adsorbate-free Pt(111) surface, ordered monolayer of the carboxylic acid C19H38O2 (R-COOH → RCOO* + ½ H2, R = octadecyl) by r2SCAN+rVV10 on rev-vdW-DF2 geometries (remark: this kind of calculation missed its lab check) -> packing density with the lowest energy per molecule among 3.75, 4.28 and 5 4.28 molecules/nm²
bare Rh(111), ordered monolayer of the alcohol C12H26O (R-OH → RO* + ½ H2, R = dodecyl) by optB88-vdW on rev-vdW-DF2 geometries (remark: this kind of calculation missed its lab check) -> packing density with the lowest energy per molecule among 4.02, 4.6 and 5.36 4.02 molecules/nm²
adsorbate-free Ni(111) surface, ordered monolayer of the phosphonic acid C6H7O3P (R-PO(OH)2 → RPO3H* + ½ H2, R = phenyl) by rev-vdW-DF2 (remark: this kind of calculation missed its lab check) -> packing density with the lowest energy per molecule among 3.21, 3.85 and 4.81 3.85 molecules/nm²
unfunctionalized GaN(10-10), ordered monolayer of the carboxylic acid C13H23F3O2 (R-COOH → RCOO* + H*, R = 12,12,12-trifluorododecyl, H* on a surface anion) by BEEF-vdW on rev-vdW-DF2 geometries (remark: this kind of calculation missed its lab check) -> packing density with the lowest energy per molecule among 2.43, 3.04 and 4.06 3.04 molecules/nm²
bare (101) surface of anatase TiO2, ordered monolayer of C6H6O (R-OH → RO* + H*, R = phenyl, H* on a surface anion) by rev-vdW-DF2 (remark: this kind of calculation missed its lab check) -> packing density with the lowest energy per molecule among 2.58, 3.45 and 5.17 3.45 molecules/nm²
bare CoSi2(111), ending in a Si-Co-Si trilayer, ordered monolayer of the amine C4H11N (R-NH2 → RNH2*, R = butyl) by rev-vdW-DF2 (remark: this kind of calculation missed its lab check; at one density or more, not every molecule is bonded to the surface) -> packing density with the lowest energy per molecule among 3.28, 4.1 and 5.47 3.28 molecules/nm²
hydroxylated rutile SnO2(110), with 4.7 terminal OH and 4.7 bridging OH per nm², ordered monolayer of the silanetriol C18H40O3Si (O-H* + R-Si(OH)3 → O-Si(OH)2R* + H2O, R = octadecyl) by optB88-vdW on rev-vdW-DF2 geometries (remark: this kind of calculation missed its lab check; sensitive to the slab's thickness; the silanes aren't cross-linked) -> optimal packing density in terms of energy per molecule, comparing 3.11 and 4.66 3.11 molecules/nm²
bare AlN(10-10), ordered monolayer of the sulfonic acid C18H38O3S (R-SO3H → RSO3* + H*, R = octadecyl, H* on a surface anion) by rev-vdW-DF2 (remark: this kind of calculation missed its lab check) -> packing density with the lowest energy per molecule among 2.59, 3.24 and 4.32 3.24 molecules/nm²